GaN (gallium nitride), F<sub>i</sub>-Ca<sub>Ga</sub> complex, charge -1, spin 1/2, about C1 symmetry, nucleus: N with 4 Ga at 1.94 to 1.96 Å, 2.72 Å from the atom with the most spin by HSE06 -> ¹⁴N HFC principal value A<sub>ii</sub> (lowest in magnitude) 8.08 MHz, ¹⁴N HFC principal value A<sub>ii</sub> (second largest in magnitude) 8.09 MHz, ¹⁴N hyperfine A-tensor eigenvalue with the largest absolute value 23.5 MHz, core polarisation term of the ¹⁴N isotropic HFCC -5.07 MHz